Simulation summary

1. rock-salt InN (space group Fm-3m), (001) surface, 4.7 Å film: PBE+D3 (remark: doubtful: it includes the strain energy of another functional's geometry) surface energy 1.13 J/m2
2. CoNi (space group Pmmn), (001) surface, 17.1 Å film: MACE-MPA-0 (machine-learned potential) surface energy 3.20 J/m2
3. ZrHf3O8 (space group Cmmm), (100) surface, 10.3 Å film: revPBE (remark: doubtful: it includes the strain energy of another functional's geometry) surface energy 0.96 J/m2
4. alpha-zirconium (space group P6$_{3}$/mmc, #194), (10-11) face, thickness t = 19.7 Å: r²SCAN (remark: doubtful: it includes the strain energy of another functional's geometry) surface energy 1.71 J/m2; vs lab value: Zr (α (hcp), P63/mmc): mean surface energy = 1.9 J/m²
5. hcp nickel (space group P6$_{3}$/mmc, #194), (10-10) face, thickness t = 12.9 Å: PET-OMat-S (machine-learned potential) surface energy 2.06 J/m2; vs lab value: Ni (Fm-3m): mean surface energy = 2.28 J/m²
6. CN$_{2}$Nb$_{3}$ (space group Immm, #71), (010) face, thickness t = 8.8 Å: PBE surface energy 1.27 J/m2
7. CoHfNiSi$_{2}$ (space group I-4m2, #119), (100) face, thickness t = 7.5 Å: PBEsol (remark: doubtful: it includes the strain energy of another functional's geometry) surface energy 2.60 J/m2
8. ordered Mg$_{0.2}$Hg$_{0.8}$Te (space group I-4m2, #119), (100) face, thickness t = 9.2 Å: PBE (remark: doubtful: it includes the strain energy of another functional's geometry) surface energy 0.18 J/m2
9. BaTl$_{2}$ (space group P6$_{3}$/mmc, #194), (11-20) face, thickness t = 5.2 Å: PBEsol surface energy 0.68 J/m2
10. rutile titanium dioxide, (001) face, thickness t = 5.8 Å: MACE-MPA-0 (machine-learned potential) surface energy 0.85 J/m2; vs lab value: TiO2 (rutile, P42/mnm): mean surface energy = 2.2 J/m² (surface enthalpy)
11. ilmenite-type LiNbO3 (space group R-3), (0001) surface, 4.7 Å film: PBE (remark: doubtful: it includes the strain energy of another functional's geometry) surface energy 0.33 J/m2
12. vanadium diantimonide (space group I4/mcm, #140), (101) face, thickness t = 4.2 Å: r²SCAN (remark: doubtful: it includes the strain energy of another functional's geometry) surface energy 0.80 J/m2